Computed values

## Ge1 N4 Si2 [Cc], neutral vacant N site (site 1 of 4), 28-atom simulation cell, with respect to the elemental phases
LDA results
remark: doubtful: it includes the strain energy of another functional's geometry
formation energy: 4.93 eV

## ordered Ta0.5Nb0.5C [P-6m2], W on the Nb site, sublattice concentration 1/9
PET-OMat-S (machine-learned potential) results
substitution energy: -0.18 eV

## (1 0 0) Cu1 La1 Sb2 surface [P4/nmm], slab thickness = 4.4 Å
r²SCAN results
remark: doubtful
density of states within about 0.2 eV of the Fermi level: 0.388 states/eV per atom

## Al2 In1 N4 Sc1 [P3m1], neutral In-on-Sc antisite defect, 32-atom simulation cell, with respect to the elemental phases
PBE results
remark: doubtful: it includes the strain energy of another functional's geometry
formation energy: 4.09 eV

## ordered Hf0.25Zr0.75O2 [P-4m2], Y on the Zr site (site 1 of 2), doped with 16.7% yttrium
PBEsol results
remark: doubtful
net spin moment of the cell: 0.003 μB
largest spin moment on one atom: 0.001 μB

## Fe2Co3 [I4/mmm]
PBEsol results
magnetic moment: 2.11 μB/atom

## Ga3As2Sb [P3m1]
PBEsol results
lattice constant a: 4.127 Å
lattice constant c: 10.11 Å
density: 5.352 g/cm³
mean distance to the nearest neighbour: 2.491 Å
shortest distance between two atoms: 2.459 Å

## (1 0 0) Pd4 S1 surface [P-421c], slab thickness = 7.7 Å
SevenNet-l3i5 (machine-learned potential) results
surface energy: 1.01 J/m2

## GdSc2InO6 [P-3m1]
PBE results
remark: doubtful: the cell and its end members may not have kept one structure
energy of mixing from GdScO3 and ScInO3 in the P-3m1 structure: 13.36 meV/atom

## In3Ga3S2Se4 [Cm]
SevenNet-l3i5+D3(BJ) (machine-learned potential) results
formation energy: -0.55 eV/atom

## CsCl-type KBr
PBEsol results
lattice constant a: 3.921 Å
density: 3.278 g/cm³
mean distance to the nearest neighbour: 3.396 Å
mean distance from Br to its 8 nearest neighbours: 3.396 Å
experiment: KBr (Fm-3m): density = 2.756 g/cm³ (single crystal)

## hexagonal LiI, Te on the I site, sublattice concentration 1/18
PBEsol results
net spin moment of the cell: 1 μB
largest spin moment on one atom: 0.399 μB

## (1 0 0) ordered AlP0.2As0.8 surface [Imm2], slab thickness = 6.0 Å
r²SCAN results
remark: doubtful: it includes the strain energy of another functional's geometry
surface energy: 0.95 J/m2

## Re1 S1 Se1 [R3m]
LDA results
density of states within about 0.4 eV of the Fermi level: 0.651 states/eV per atom

## (0 1 0) Ta1 W1 surface [Cmmm], slab thickness = 9.3 Å
SevenNet-0 (machine-learned potential) results
surface energy: 2.67 J/m2

## N1 Ti1 [I4/mmm], Cl on the N site, -1% (001) epitaxial strain, dopant fraction 1/16
PBEsol results
lattice constant a: 2.945 Å
lattice constant c: 4.299 Å
mean distance from the doped site to its 6 nearest neighbours: 2.326 Å
change in volume per atom: 1.879 %

## tetragonal perovskite SrZrO3
vdW-DF-cx results
remark: doubtful: it includes the strain energy of another functional's geometry
formation energy: -3.50 eV/atom
experiment: SrZrO3 (Pnma): formation enthalpy = -1767.3 kJ/mol, or -3.6634 eV/atom (298 K)

## Ge2SiN4 [R3m], neutral N vacancy (site 3 of 4), 28-atom cell
PBE results
mean outward shift of the defect site's first shell of neighbours: -0.007 Å
largest shift of a host atom: 0.168 Å

## Ru3Ga [P63/mmc]
PBE results
density of states within about 0.2 eV of the Fermi level: 1.429 states/eV per atom

## O1-CoO2 [P-3m1], 2D sheet, 2L
rev-vdW-DF2 results
density of states within about 0.2 eV of the Fermi level: 0.842 states/eV per atom
spin polarisation near the Fermi level: -56.53 %
largest spin moment on one atom: 0.637 μB

## (0 1 0) Mg1 Pb1 S2 surface [Pmmn], slab thickness = 14.2 Å
r²SCAN results
calculated smallest direct gap: 1.901 eV

## C1 In4 N15 Sc8 Y4 [Fmm2]
r²SCAN results
remark: doubtful
largest spin moment on one atom: 0.178 μB

## Cu8Sb3As [P4mm], neutral Sb vacancy (site 2 of 3), 24-atom cell
PBEsol results
density of states within about 0.4 eV of the Fermi level: 0.334 states/eV per atom

## (11-20) Al1 As3 Ga1 In1 surface [P3m1], slab thickness = 4.2 Å
MACE-MPA-0+D3(BJ) (machine-learned potential) results
surface energy: 0.69 J/m2

## Ti5CN4 [I4/m], Mn substituting for Ti (next to 2 C and 4 N), 6.67% Mn
PBEsol results
density of states within about 0.4 eV of the Fermi level: 0.440 states/eV per atom
spin polarisation near the Fermi level: 5.85 %
net spin moment of the cell: 2.256 μB
largest spin moment on one atom: 2.174 μB

## (0 0 1) rock salt BaO surface [Fm-3m], slab thickness = 11.0 Å
r²SCAN results
surface energy: 0.38 J/m2

## fluorite-type PtGa2 [Fm-3m]
WC results
remark: doubtful
density of states within about 0.4 eV of the Fermi level: 0.446 states/eV per atom

## Ca1 Li2 O4 Si1 [I-42m]
rVV10 results
calculated smallest direct gap: 5.875 eV

## Bi1 Sb1 Se2 [P3m1]
PBE+D3(BJ) results
lattice constant a: 4.160 Å
lattice constant c: 22.41 Å

## ε-InSe [P-6m2], neutral H interstitial, under -2% of biaxial strain in the (0001) plane, 32-atom cell, In-rich
PBE+D4 results
remark: doubtful: it includes the strain energy of another functional's geometry
formation energy: 1.48 eV

## (0 1 0) Ni1 Pd1 Si2 surface [Pmn21], slab thickness = 10.7 Å
PBEsol results
work function: 4.79 eV

## (0 0 1) O4 Ti1 W1 surface [P21/c], slab thickness = 7.4 Å
PBEsol results
surface energy: 1.37 J/m2